Q: What does r²SCAN+U give for FeSnF4 (I4) (remark: the magnetic order is undecided)?
A: The maximum on-site magnetic moment is 3.44 Bohr magnetons, the saturation magnetization is 0.37 T and the energy advantage of parallel spin alignment over the best alternative arrangement is 0.4 meV per magnetic atom.